Computed values

According to HSE06 on r2SCAN geometries, substitutional C on the Si site at a perfect 60° dislocation in cubic Si (silicon) (Fd-3m, No. 227) (Burgers vector 1/2⟨110⟩, line along ⟨110⟩, glide plane (111), core structure: glide set, with a 5/7 ring and its core atoms paired along the line, one defect per 15.4 Å of line) (remark: the same calculation in r2SCAN missed its lab check) has a defect–dislocation interaction energy, attraction counted as positive, Fermi energy 0.23 eV above the valence band edge of 1.37 eV and a defect–dislocation interaction energy, attraction counted as positive, Fermi energy 0.73 eV above the valence band edge of 1.37 eV.